Simulation summary

orthorhombic Ti₂N₂O in Cmc2₁, No. 36 | r2SCAN+D3(BJ) | electron effective mass m* 0.92 m₀